Task: estimate the r2SCAN shifted to the HSE06 gap result for Sr2Cu(AsO4)2 (space group C2/m).
Answer: refractive index at 589 nm (along c) 1.66, refractive index at 589 nm (perpendicular to the bc plane) 1.72 and refractive index at 589 nm (along b) 1.73

Q: What does r2SCAN+SOC give for isokite (CaMg(PO4)F)?
A: The r2SCAN gap with the coupling is 6.59 eV.

Task: estimate the r2SCAN+U result for RbMoF4 (space group P2_1/c).
Answer: electron mass (along b) 0.87 m_e and electron mass (along c) 1.1 m_e

Task: estimate the r2SCAN+rVV10 result for C8H6Br4 (space group P-1).
Answer: gap slope with pressure -162 meV/GPa, calculated gap slope with log volume 1.77 eV, calculated least direct gap slope with log volume 1.20 eV and hydrostatic bulk modulus 11.0 GPa